Simulation summary

Within r2SCAN, trigonal Al2Hf4CN (P-3m1) is found to have an imaginary part of the interband dielectric function at 3 eV of 17 and an imaginary part of the interband dielectric function at 5 eV of 8.1.

Within r2SCAN, AgSnTeS4 (Imma) is found to have an imaginary part of the interband dielectric function at 3 eV of 14 and an imaginary part of the interband dielectric function at 5 eV of 7.9.

Within r2SCAN, tetragonal La2MgPd3Sb4 (lanthanum magnesium palladium antimonide) (P-4m2) is found to have an imaginary part of the interband dielectric function at 3 eV of 14 and an imaginary part of the interband dielectric function at 5 eV of 9.1.

trigonal Y-Hf-Rh compound Y2HfRh3 (P-3m1) was studied in r2SCAN, where its imaginary part of the interband dielectric function at 3 eV equals 8.9 and its imaginary part of the interband dielectric function at 5 eV equals 9.7.

Within r²SCAN+rVV10, orthorhombic ZrCuCsTeS2 (Cmcm) is found to have an imaginary part of the interband dielectric function at 3 eV of 4.5 and an imaginary part of the interband dielectric function at 5 eV of 5.5.

cubic Ba4YNb3O12 (barium yttrium niobium oxide) (Im-3m) was studied in r2SCAN, where its imaginary part of the interband dielectric function at 0.5 eV equals 0.34, its imaginary part of the interband dielectric function at 0.75 eV equals 5.5, its imaginary part of the interband dielectric function at 1 eV equals 6.6, its imaginary part of the interband dielectric function at 1.25 eV equals 2.6, its imaginary part of the interband dielectric function at 1.5 eV equals 1.2 and its imaginary part of the interband dielectric function at 2 eV equals 0.12.

Within r2SCAN, orthorhombic Y6Ni2Sb (yttrium nickel antimonide) (Immm) is found to have an imaginary part of the interband dielectric function at 0.5 eV of 69, an imaginary part of the interband dielectric function at 0.75 eV of 48, an imaginary part of the interband dielectric function at 1 eV of 33, an imaginary part of the interband dielectric function at 1.25 eV of 24, an imaginary part of the interband dielectric function at 1.5 eV of 20 and an imaginary part of the interband dielectric function at 2 eV of 15.

Within r2SCAN, Zr2IrPt3Si4 (P-4m2) is found to have an imaginary part of the interband dielectric function at 0.5 eV of 10, an imaginary part of the interband dielectric function at 0.75 eV of 18, an imaginary part of the interband dielectric function at 1 eV of 21, an imaginary part of the interband dielectric function at 1.25 eV of 22, an imaginary part of the interband dielectric function at 1.5 eV of 24 and an imaginary part of the interband dielectric function at 2 eV of 24.